DFT results

At the r²SCAN level, YCu₃As₂ (No. 129) (without spin polarization) shows a density of 7.23 g/cm³, a cohesive energy of 4.10 eV/atom and a states at Fermi level of 0.308 per eV per atom.
At the r²SCAN level, La₂TiAu₄O₂ (No. 139) shows a largest atomic moment of 0.62 μB and a lead of parallel spins over the best other order of -8 meV per magnetic atom.
According to r²SCAN, ZrTiMn₂Ge₂ (No. 189) has a largest atomic moment of 3.44 μB, a magnetisation of 0.65 T, a size of the spin polarisation at Fermi level of 6 % and a lead of parallel spins over the best other order of 109 meV per magnetic atom.
At the r²SCAN level, Zr₂IrSn (No. 11) shows a volume of 21.4 Å³ per atom.
According to r2SCAN+rVV10, FeSc2RuTe6 (F222) has a largest atomic moment of 3.44 μB, a magnetisation of 0.00 T, a size of the spin polarisation at Fermi level of 0.00 % and a lead of parallel spins over the best other order of -39 meV per magnetic atom.
According to r2SCAN+U, Ba₃Mn₂IrO₉ (No. 166) has a calculated least direct gap of 0.34 eV.
At the r2SCAN+U level, La2NiO4 (P42/ncm) shows a shear modulus of 55 GPa and a Young's modulus of 145 GPa.
At the HSE level, Cd₂Zn₅Fe₂S₁₀ (No. 81) shows a calculated band gap of 1.89 eV.
At the r²SCAN level, W₂NiC₂ (No. 44) (remark: the magnetic order is undecided) shows a net magnetic moment of 0.06 μB per atom.
At the r2SCAN+rVV10 level, BiAl2O5 (P4/mmm) shows a density of 5.68 g/cm³, an energy above competing phases of 282 meV/atom, a cohesive energy of 5.30 eV/atom and a states at Fermi level of 0.28 per eV per atom.
According to r²SCAN, NiAlO₂ (No. 12) has a calculated least direct gap of 0.54 eV.
At the AFQMC on cohesion (against r2SCAN) level, Cs₂Se₂O₇ (No. 1) shows a correction by AFQMC to the cohesive energy of 0.00 eV per atom.